{"compound": "ZrPdGe", "space_group": "P63mc", "method": "r2SCAN", "D(E) averaged from about 0.2 eV below to about 0.2 eV above E_F [states/eV per atom]": 0.268, "polarization-averaged intraband plasma energy [eV]": 2.072, "ω_p (basal plane) [eV]": 2.242, "ħω_p,c [eV]": 1.679, "direction-averaged ρλ [10⁻¹⁶ Ω m²]": 45.01, "product of resistivity and electron mean free path in the ab plane [10⁻¹⁶ Ω m²]": 46.07}
{"compound": "Ti2SbS", "space_group": "R3m", "method": "BLYP", "D(E) averaged from about 0.2 eV below to about 0.2 eV above E_F [states/eV per atom]": 0.695, "average v_F [10⁵ m/s]": 3.587}